Simulation summary

wurtzite zinc monoxide in P6$_{3}$mc, (Ag$_{Zn}$ + Al$_{Zn}$) complex, charge +1, spin 1/2, about C1 symmetry by r2SCAN on HSE06 geometries -> total net spin on silver atoms 0.35 electrons, total net spin on aluminum atoms 0.00 electrons, total net spin on oxygen atoms 0.59 electrons, total net spin on zinc atoms 0.06 electrons